Simulation summary

With DFT-r2SCAN, we obtain for CaAg11Al (space group C2/m) a r2SCAN plasma frequency of 5.72 eV, a r2SCAN square-wire resistivity ρ (w = 8 nm, T = 300 K) of 24.0 uOhm cm, a phonon contribution to the resistivity at 77 K (Ziman formula, r2SCAN meta-GGA) of 2.04 uOhm cm, a Drude mean free time of electrons at room temperature from the r2SCAN functional of 14.8 fs, a r2SCAN phonon-limited TCR at room temperature of 0.348 % per K and a ratio of the largest to the smallest principal resistivity calculated with r2SCAN of 1.39. With DFT-r2SCAN, we obtain for trigonal Hf2 N3 Sr1 (space group P-3m1, #164) a mass per unit volume of 10.15 g/cc, a formation energy with respect to competing phases of -7 meV/atom, a cohesive energy of the solid of 6.54 eV per atom and a density of states at the Fermi energy of 0.21 per eV per atom. Calculations on tetragonal Al2 Cs1 O6 Ta1 (space group I4_1/a, #88) with DFT-HSE06 yield a net magnetic moment μ of 0.00 μB/atom. With DFT-r2SCAN, we obtain for CsRb3CaP (space group P4/nmm) (remark: the magnetic order is undecided) a largest local moment of 0.03 μB, a magnetization of 0.01 T and a magnitude of the spin polarization at the Fermi level of 1 %.